First-principles data

1. Fe4Co (#69), (001) surface plane, 9.9 Å film: PBEsol+DMFT computed bandgap energy 0.00 eV